formula	method	distance to the closest Cu atom at the transition state for the easiest surface hop [Å]	height above the topmost atom of the clean surface at the saddle point of the lowest-barrier hop [Å]	q_Bader at the saddle point of the easiest hop [e]	absolute Hirshfeld spin moment of the adatom at the saddle point of the easiest hop [Bohr magnetons]
individual Co atom on the (111) surface of Cu	r2SCAN+rVV10	2.32	1.81	0.20	2.13